According to r²SCAN, ZrPdAs in Pmmn, #59 has a bare conduction-electron plasma energy Ep of 1.81 eV, a lowest unscreened intraband plasma energy over electric-field directions of 1.48 eV, an energy of the lowest plasmon mode of 18.49 eV, an absorptance averaged over the solar spectrum in the opaque limit of 50 %, a T_vis of a 10 nm film of 25 % and a hyperbolic window width of 0.00 eV.